First-principles data

PET-OMat-S (machine-learned potential) run on tetragonal Mg₂Rh₂P in #127 finished: lowest optical phonon at the zone centre (negative if imaginary) = -128.7 cm⁻¹